## cubic LiPt$_6$Sb (Fm-3m, no. 225)
r2SCAN results
bandwidth of hyperbolic dispersion: 0.00 eV
C* (CIE L*C*h): 2
CIELAB lightness: 82
a*: -2
b* component in CIE L*a*b* color space: 1
lowest of the three principal plasma energies: 4.45 eV

## tetragonal ScRh$_4$PtP (P4/mmm, no. 123)
r2SCAN results
bandwidth of hyperbolic dispersion: 0.00 eV
C* (CIE L*C*h): 6
CIELAB lightness: 76
a*: 1
b* component in CIE L*a*b* color space: -6
lowest of the three principal plasma energies: 4.67 eV